Computed values

HSE06 gives Hg2TeCl3 (P21/c, No. 14) a calculated E_gap of 3.02 eV.
HSE06 predicts that MgInBr3 (Pnma) has a calculated E_gap of 2.45 eV.